Simulation summary

| Formula | Space group | System | Theory | Remark | Result |
|---|---|---|---|---|---|
| gaseous Ti(C5Me5)(OMe)2⁺ | - | singlet, cation of: dimethoxo(pentamethylcyclopentadienyl)titanium | ωB97X-D3(BJ) | - | Hirshfeld charge on the Ti atom 0.67 e; Hirshfeld charge on the pentamethylcyclopentadienyl ligand 0.45 e; Hirshfeld charge on each methoxo ligand -0.06 e |
| product complex of the gas-phase reaction Hf(CH3CH(CH3)O)4 + SiH3OH → Hf(CH3CH(CH3)O)3(OSiH3) + CH3CH(CH3)OH | - | singlet; second reactant: a molecular model of a lone silanol, in its smallest model; surface modeled: silica | r²SCAN-D4//ωB97X-D3(BJ) | not checked against measurements | enthalpy at 298 K relative to the separated reactants -83.6 kJ/mol |
| cubic gallium(III) arsenide | - | substitutional P on the Ga site (P_{Ga}), charge +2, no free-carrier scattering, 1e20 defects/cm³ | r²SCAN + T-matrix and Boltzmann transport | this method missed its lab check on dopants that give free carriers; the defect's scattering is probably a little low | mean phonon-defect scattering rate (0.5 THz) 0.0075 ns⁻¹; mean phonon-defect scattering rate (1 THz) 0.13 ns⁻¹; mean phonon-defect scattering rate (1.5 THz) 1.1 ns⁻¹; mean phonon-defect scattering rate (2 THz) 14 ns⁻¹; mean phonon-defect scattering rate (3 THz) 57 ns⁻¹; mean phonon-defect scattering rate (4 THz) 5.0 ns⁻¹ |
| a-InGaZnO (In:Ga:Zn = 2:1:3) | - | O atom (bonded to 2 In and 2 Zn at 1.94 to 2.32 Å) (the lower in coupling of 2 such), defect-free, quenched sample 2 | HSE06 on r²SCAN geometries | such values missed their lab check; a learned potential made the glass | quadrupole coupling C_Q of ¹⁷O -2.02 MHz |
| gas-phase dissociative electron attachment e⁻ + n-C5H12 → CH3CH2CHCH2CH3 + H⁻ | - | parent molecule: pentane | PBE0-D3(BJ)//ωB97X-D3(BJ) | not checked against measurements | thermochemical threshold energy at 0 K 3.40 eV |
| breaking of the silicon-silicon bond in SiH2(OH)-Si(SiH3)3 (a molecular model of silicon) by HF under aqueous conditions | - | 3 further explicit waters, etchant at 1 mol/L, associative path | r²SCAN-D4/SMD//B3LYP-D4 | this method missed its lab check; in ωB97M-V/SMD it lies below a neighboring minimum, so is no barrier from that side | Gibbs energy of the third transition state relative to the separated reactants (H transfer, 25 °C) 30.3 kJ/mol |
| nickel monosilicide | Pnma, no. 62 | substrate-free layer, 1.84 nm thick, parallel to the (010) plane, 11 atomic layers, with 3.5 N atoms/nm² adsorbed in an ordered layer on the top face, 300 K, current along [001] | PBEsol on rescaled r²SCAN geometries | not checked against measurements | ballistic conductance per width 7.94 G₀/nm; ballistic conductance per cross-sectional area 0.336 ×10¹⁵ S/m²; ratio to the bulk's ballistic conductance per area 0.657; ratio to the bulk's conductivity (at the same constant relaxation time) 0.411; ratio to the clean film's ballistic conductance (along the same crystal direction) 0.727 |
| cubic rocksalt (B1) AlN with zinc and titanium substituting 12.5% and 12.5% of the cations, respectively | - | stress-free, one quasi-random Al36Zn6Ti6N48 cell | HSE06 on r²SCAN+rVV10 geometries | the same calculation in r2SCAN+rVV10 missed its lab check | energy relative to the wurtzite phase 250.8 meV per formula unit |
| molybdenum diphosphide | Cmc2_1, no. 36 | r2SCAN structure, axes a < c < b | LAK + Boltzmann transport with a constant mean free path | the same calculation in r2SCAN missed its lab check; a component's sign depends on the scattering that is assumed; so anisotropic that a polycrystal's value can lie far from the mean | ordinary weak-field Hall coefficient at 295 K (negative if electron-like) (field along a) -15.0 ×10⁻¹⁰ m³/C; ordinary weak-field Hall coefficient at 295 K (negative if electron-like) (field along b) 8.66 ×10⁻¹⁰ m³/C; ordinary weak-field Hall coefficient at 295 K (negative if electron-like) (field along c) -21.6 ×10⁻¹⁰ m³/C; ordinary weak-field Hall coefficient at 295 K (negative if electron-like) (averaged over directions) -9.34 ×10⁻¹⁰ m³/C |
| 4H-carborundum | - | N–N defect pair (N_{i}–N_{i}), 4H polytype, charge +1, spin 1/2, about C1 symmetry, nucleus: Si with 4 C at 1.85 to 1.90 Å, 2.77 Å from the atom with the most spin | r²SCAN on HSE06 geometries | this charge is never the stable one | net spin on the atom (in its Voronoi cell) 0.062 electrons |
| wurtzite aluminium nitride | P6_3mc, no. 186 | substitutional Au on the Al site (Au_{Al}), charge -2, no free-carrier scattering, 1e20 defects/cm³, 300 K, relaxation-time approximation | PBEsol (partly with r²SCAN force constants) + T-matrix and Boltzmann transport | the same calculation in r2SCAN missed its lab check on dopants that give free carriers; the defect's scattering is probably a little low; may not be converged in the phonon mesh; from a small supercell, whose images affect the defect strongly; rough, as an atom is too loosely held to be harmonic | phonon frequency (below which 50% of the heat is carried) 4.9 THz; phonon mean free path (below which 50% of the heat is carried) 94 nm |
| gas-phase ligand exchange Ru(CH3)Cp(CO)2 + AlH3 → RuHCp(CO)2 + AlH2(CH3) | - | - | PBE0-D3(BJ)//ωB97X-D3(BJ) | not checked against measurements | activation enthalpy at 298 K (from separated reactants, singlet path) 73.0 kJ/mol |
| W | Pm-3n | Co migration by the vacancy mechanism, on W's site, paired with a vacancy of W | PBEsol on r²SCAN geometries | the same calculation in r2SCAN missed its lab check on differences between solutes | activation energy of diffusion with equilibrium vacancies 6.54 eV; activation energy of diffusion at a fixed vacancy concentration 2.79 eV |
| monoclinic (P21/c) ZrO2 with Y on 12.5% of the cation sites and compensating vacancies on 3.12% of the O sites | - | stress-free, one quasi-random Zr28Y4O62 cell | r²SCAN+rVV10 | - | mean Born effective charge of Y 3.95 e; mean Born effective charge of Zr 5.22 e; mean Born effective charge of O -2.61 e |
| potassium metal | Im-3m, no. 229 | r2SCAN structure | r²SCAN + Boltzmann transport with a constant mean free path | not checked against measurements | transverse orbital magnetoresistance Δρ/ρ (averaged over three axes, with field times mean free path at 100 T nm) 0.00 %; transverse orbital magnetoresistance Δρ/ρ (averaged over three axes, with field times mean free path at 1000 T nm) 0.001 %; longitudinal orbital magnetoresistance Δρ/ρ (averaged over three axes, with field times mean free path at 100 T nm) 0.00 %; longitudinal orbital magnetoresistance Δρ/ρ (averaged over three axes, with field times mean free path at 1000 T nm) 0.00 % |
| W_Ru in Ru(10-10) (site depth 4.6 Å) | - | - | rev-vdW-DF2 | this method missed its lab check on pure metals | substitution energy (W taken from solid W, Ru returned to solid Ru) -0.26 eV |
| gas-phase ligand exchange via proton transfer NbCl5 + HN(CH3)2 → Nb(N(CH3)2)Cl4 + HCl | - | - | CCSD(T)//ωB97X-D3(BJ) | the same calculation in ωB97M-V missed its lab check on activation energies; its basis overbinds saddles with such heavy atoms, so the barrier is probably too low | activation enthalpy at 298 K (from separated reactants, singlet path) 25.7 kJ/mol |
| HfZrO4 | Cmmm | Bi on Zr's site | HSE06 hybrid DFT | this method missed its lab check | highest stable charge 1 e; lowest stable charge -1 e |
| magnesia | Fm-3m, no. 225 | cleavage along the (211) plane, with a stepped cut in a cell of 5.93 × 7.27 Å | r²SCAN+rVV10 on r²SCAN geometries | not checked against measurements | relaxed work of separation (both faces together, for the lowest structure found in r2SCAN) 5.02 J/m² |
| MoO(C2H4)Cl2* dissociation into MoOCl2* and C2H4* on Mo(110) | - | - | harmonic transition-state theory on r²SCAN+rVV10//rev-vdW-DF2 | the same calculation in rev-vdW-DF2 missed its lab check on barriers; further bonds break past the saddle | log10 of the forward rate constant in s⁻¹ (200 °C) 5.6; log10 of the forward rate constant in s⁻¹ (300 °C) 7.0; log10 of the forward rate constant in s⁻¹ (400 °C) 7.9; log10 of the backward rate constant in s⁻¹ (300 °C, per site at unit coverages) 5.6 |
| interstitial H atom in the vicinity of the a-Al2O3/a-InGaZn4O7 interface | - | 4.0 Å into the amorphous Al2O3 from interface 1, bonded to 1 O at charge +1, bonded to 2 Al at charge -1 | HSE06 hybrid DFT | one site in one model | net spin moment (charge state +1) 0.00 μB; length of the H atom's shortest bond, to O (charge state +1) 0.959 Å; intrinsic atomic orbital (IAO) charge of the H atom (charge state +1) 0.37 e |
| cubic gallium(III) phosphide | - | P self-interstitial (P_{i}), in its lowest form at each charge | HSE06 hybrid DFT | not checked against measurements | change in formation energy at a hydrostatic volume change of -1.5% (charge 0) 181 meV; change in formation energy at a hydrostatic volume change of +1.5% (charge 0) -176 meV; change in formation energy at -1% strain under uniaxial stress along [110] in the most favourable orientation (charge 0) -5 meV; change in formation energy at +1% strain under uniaxial stress along [110] in the most favourable orientation (charge 0) -117 meV |
| α-quartz silicon dioxide | - | C–C defect pair (C_{Si}–C_{O}), charge -1, spin 1/2, about C1 symmetry, nucleus: C with 3 O at 1.39 to 1.42 Å and 1 C at 1.50 Å, part of the defect, 1.5 Å from the atom with the most spin | HSE06 hybrid DFT | this charge is never the stable one | principal ¹³C hyperfine value (smallest in size) -27.0 MHz; principal ¹³C hyperfine value (middle in size) -30.6 MHz; principal ¹³C hyperfine value (largest in size) -33.1 MHz; core-polarization part of the isotropic ¹³C hyperfine coupling 2.13 MHz |
| an isolated pair of neutral Li and Bi atoms | - | lowest electronic state found, relative to the separate atoms | scalar-relativistic r²SCAN | not checked against measurements | interaction energy (0.125 Å apart) 10164.4 eV; interaction energy (0.15 Å apart) 7210.3 eV; interaction energy (0.2 Å apart) 4024.4 eV; interaction energy (0.25 Å apart) 2505.6 eV; interaction energy (0.3 Å apart) 1666.6 eV; interaction energy (0.35 Å apart) 1148.6 eV |